Computed values

formula, space group, theory, result
MgPd2In2, P-3m1, DFT (r2SCAN), ε2^inter(0.5 eV) 18; ε2^inter(0.75 eV) 12; ε2^inter(1 eV) 16; ε2^inter(1.25 eV) 13; ε2^inter(1.5 eV) 7.3; ε2^inter(2 eV) 7.0
Ga7Pd3, "Im-3m, no. 229", DFT (r2SCAN), ε2^inter(0.5 eV) 38; ε2^inter(0.75 eV) 36; ε2^inter(1 eV) 31; ε2^inter(1.25 eV) 42; ε2^inter(1.5 eV) 35; ε2^inter(2 eV) 28
NdRhGe2, Cmcm, DFT (r2SCAN), ε2^inter(0.5 eV) 33; ε2^inter(0.75 eV) 25; ε2^inter(1 eV) 21; ε2^inter(1.25 eV) 18; ε2^inter(1.5 eV) 17; ε2^inter(2 eV) 14
SnGa5Mg7, "Imm2, no. 44", DFT (r2SCAN), ε2^inter(0.5 eV) 204; ε2^inter(0.75 eV) 118; ε2^inter(1 eV) 88; ε2^inter(1.25 eV) 58; ε2^inter(1.5 eV) 39; ε2^inter(2 eV) 20
ordered CaPt2Ge1.5Si0.5, "P-4m2, no. 115", DFT (r2SCAN), ε2^inter(0.5 eV) 54; ε2^inter(0.75 eV) 58; ε2^inter(1 eV) 36; ε2^inter(1.25 eV) 28; ε2^inter(1.5 eV) 24; ε2^inter(2 eV) 12
ThPd6Hg, P4/mmm, DFT (r2SCAN), ε2^inter(3 eV) 17; ε2^inter(5 eV) 7.9
BiHgSr2P, "P21/m, no. 11", r2SCAN+rVV10, ε2^inter(3 eV) 9.8; ε2^inter(5 eV) 6.3
Al4Co2HfSc, "Amm2, no. 38", DFT (r2SCAN), ε2^inter(3 eV) 11; ε2^inter(5 eV) 9.4
Mo6Ta5Hf, "Immm, no. 71", DFT (r2SCAN), ε2^inter(0.5 eV) 56; ε2^inter(0.75 eV) 35; ε2^inter(1 eV) 30; ε2^inter(1.25 eV) 30; ε2^inter(1.5 eV) 14; ε2^inter(2 eV) 14
Ho4NiGa12, Im-3m, DFT (r2SCAN), ε2^inter(3 eV) 18; ε2^inter(5 eV) 7.3
IrNiV6, "Pm-3, no. 200", DFT (r2SCAN), ε2^inter(0.5 eV) 106; ε2^inter(0.75 eV) 79; ε2^inter(1 eV) 63; ε2^inter(1.25 eV) 63; ε2^inter(1.5 eV) 56; ε2^inter(2 eV) 36
ZnCa4Ba, "P4/mmm, no. 123", DFT (r2SCAN), ε2^inter(0.5 eV) 53; ε2^inter(0.75 eV) 40; ε2^inter(1 eV) 29; ε2^inter(1.25 eV) 20; ε2^inter(1.5 eV) 15; ε2^inter(2 eV) 6.6
Ti4SbN2S, "P-6m2, no. 187", DFT (r2SCAN), ε2^inter(0.5 eV) 29; ε2^inter(0.75 eV) 47; ε2^inter(1 eV) 46; ε2^inter(1.25 eV) 41; ε2^inter(1.5 eV) 26; ε2^inter(2 eV) 19
In3Zr2Mg3, "Pmmm, no. 47", DFT (r2SCAN), ε2^inter(3 eV) 12; ε2^inter(5 eV) 12
Ir2NiCr, "I4/mmm, no. 139", DFT (r2SCAN), ε2^inter(0.5 eV) 114; ε2^inter(0.75 eV) 65; ε2^inter(1 eV) 56; ε2^inter(1.25 eV) 49; ε2^inter(1.5 eV) 44; ε2^inter(2 eV) 32
In4PtPd3, "R3, no. 146", DFT (r2SCAN), ε2^inter(0.5 eV) 60; ε2^inter(0.75 eV) 38; ε2^inter(1 eV) 26; ε2^inter(1.25 eV) 36; ε2^inter(1.5 eV) 26; ε2^inter(2 eV) 22
telluronevskite (Bi3TeSe2), "P-3m1, no. 164", r2SCAN+rVV10, ε2^inter(0.5 eV) 15; ε2^inter(0.75 eV) 16; ε2^inter(1 eV) 17; ε2^inter(1.25 eV) 15; ε2^inter(1.5 eV) 15; ε2^inter(2 eV) 23
Sc5HfAg4, P4/mmm, DFT (r2SCAN), ε2^inter(3 eV) 8.7; ε2^inter(5 eV) 5.7
MoWY2C3, "Cm, no. 8", DFT (r2SCAN), ε2^inter(3 eV) 12; ε2^inter(5 eV) 8.7
ZnBi3Ba4O12, "Im-3m, no. 229", DFT (r2SCAN), ε2^inter(3 eV) 2.5; ε2^inter(5 eV) 1.9
PtRh2Fe5, "I4/mmm, no. 139", DFT (r2SCAN), ε2^inter(3 eV) 17; ε2^inter(5 eV) 6.6
Sn2Mg2Y, "P4/mmm, no. 123", DFT (r2SCAN), ε2^inter(3 eV) 12; ε2^inter(5 eV) 6.5
Co2FeV, "P4/mmm, no. 123", DFT (r2SCAN), ε2^inter(3 eV) 28; ε2^inter(5 eV) 6.6
Sn3Pt4La2Sb, "P-4m2, no. 115", DFT (r2SCAN), ε2^inter(3 eV) 10; ε2^inter(5 eV) 7.6